Computed values

compound, symmetry, system, method, remark, result
tetragonal Au2AgIn, "I4/mmm, #139", -, HSE06 hybrid DFT, -, C13 108.1 GPa; C33 116.7 GPa; C44 44.64 GPa; ν_VRH 0.422; longitudinal sound velocity vl (polycrystalline) 3.077 km/s; polycrystalline transverse sound velocity 1.133 km/s
hexagonal BaSn2, "P6/mmm, #191", -, HSE06 hybrid DFT, doubtful, mean magnitude of the group velocity on the Fermi surface 5.995 10⁵ m/s
Au, I4/mmm, -, r2SCAN meta-GGA, -, mean density of states in a window of roughly ±0.2 eV centred on EF 0.268 states/eV per atom; mean magnitude of the group velocity on the Fermi surface 14.59 10⁵ m/s; C11 141.0 GPa; C13 145.7 GPa; C44 31.09 GPa
tetragonal CrCo2Ir2ZnGa2, "P4mm, #99", -, optB88-vdW, -, total magnetic moment per atom 0.35 μB/atom
orthorhombic SrCu2O3, "Pmmn, #59", pressurized to 5 GPa, OFR2, -, mean density of states in a window of roughly ±0.4 eV centred on EF 0.295 states/eV per atom
monoclinic WMoSSe3, "P21/m, #11", pressurized to 0.5 GPa, r2SCAN+D3(BJ), -, maximum first-shell bond length around molybdenum 2.535 angstrom; volume change -1.094 %
ZrTi3S8, C2/m, -, r2SCAN+D3(BJ), -, volume per atom 20.6 Å3/atom
tetragonal AuAlTi2O6, "P4/mmm, #123", -, r2SCAN meta-GGA, -, lattice parameter a 3.811 angstrom; c 7.567 angstrom; crystal density 6.281 g/cm3; avg. NN distance rNN 2.023 angstrom; shortest center-to-vertex distance in the Al coordination polyhedron 2.393 angstrom; maximum first-shell bond length around aluminum 2.695 angstrom
cubic CaTiPb2O6, "F-43m, #216", -, DFT-LDA, doubtful: it includes the strain energy of another functional's geometry, formation energy per atom -2.21 eV per atom
tetragonal Ba2ZrSnO6, "P4/mmm, #123", -, MACE-MPA-0 (machine-learned potential), -, VRH shear modulus G 82.25 GPa; modulus of elasticity (Hill average) 206.5 GPa; C11 259.4 GPa; C12 78.09 GPa; C13 80.84 GPa; C33 267.4 GPa
rhombohedral AlB4P3As2, "R3m, #160", -, HSE06 hybrid DFT, -, computed direct band gap 2.487 eV
Cd2Mg3Se5, I-4m2, -, HSE06 hybrid DFT, doubtful: it includes the strain energy of another functional's geometry, formation energy per atom -1.15 eV per atom